DFT results

Task: estimate the HSE06 hybrid DFT result for Cu(Mg) in magnesia (charge 0, spin 1/2, about D4h symmetry, nucleus: Cu with 6 O at 2.03 to 2.16 Å, part of the defect and with the most spin) (remark: not checked against measurements).
Answer: ⁶³Cu quadrupole coupling constant CQ -145 MHz and asymmetry parameter η 0.00

Task: estimate the HSE06 hybrid DFT result for C on O's site next to interstitial Cu in alpha-Al2O3 in R-3c (charge 0, spin 1/2, about C1 symmetry, nucleus: Cu with 1 C at 1.91 Å, 5 O at 2.04 to 2.10 Å and 2 Al at 2.21 to 2.23 Å, part of the defect and with the most spin) (remark: not checked against measurements).
Answer: ⁶³Cu quadrupole coupling constant CQ -40.1 MHz and asymmetry parameter η 0.09

Q: What does HSE06 hybrid DFT give for the Cu(Zn)–Li(Zn) complex in zinc(II) oxide (charge -1, spin 1/2, about Cs symmetry, nucleus: Cu with 4 O at 1.86 to 2.02 Å, part of the defect and with the most spin) (remark: not checked against measurements)?
A: The ⁶³Cu quadrupole coupling constant CQ is -141 MHz and the asymmetry parameter η is 0.47.

Task: estimate the DD-PBE0 on HSE06 geometries result for the Sc(Hf)–Cuᵢ complex in monoclinic hafnium dioxide (charge +1, spin 1/2, about C1 symmetry, nucleus: Cu with 4 O at 1.90 to 1.93 Å, 1 Sc at 2.51 Å and 1 Hf at 2.59 Å, part of the defect and with the most spin) (remark: not checked against measurements).
Answer: ⁶³Cu quadrupole coupling constant CQ 20.8 MHz